Compound  Symmetry  System  Functional  Result
ZrNBr  -  sheet  SevenNet-l3i5+D3(BJ) (machine-learned potential)  minimum optical phonon frequency ω_min at the Γ point (imaginary modes negative) 36.65 cm-1
PdSnSb2  R3m  +1.5% shear strain between [11-20] and [1-100]  PET-MAD-S 1.6 (machine-learned potential)  strain energy 0.189 meV/atom; τ 0.148 GPa
ferroelectric LiNbO3  R3c  +1.6% uniaxial strain along [0001], other dimensions held  DFT (PBEsol)  mean nearest-neighbour distance 1.920 angstrom; minimum distance from Nb to its nearest neighbors 1.882 angstrom; first-shell Nb bond distance (max.) 2.129 angstrom
TiTaAl2  Pmmm  -  DFT (r2SCAN)  formation energy per atom -0.4 eV per atom
TiPtNi2Si4  Pm  -0.8% (001) biaxial strain  DFT (r2SCAN)  N(E) within ~0.2 eV of EF 0.295 states/eV per atom
ordered InP0.2As0.8  R3m  -  GFN1-xTB (tight binding)  average volume per atom 28 A^3/atom
Al3As2Sb  P3m1  under +4.5% shear between [11-20] and [1-100]  DFT (PBE)  hole effective mass mh* harmonically averaged over directions 0.216 m_e; strain energy 6.344 meV/atom; τ 1.750 GPa
MoN  P63/mmc  -  DFT-LDA  N(E) within ~0.2 eV of EF 0.367 states/eV per atom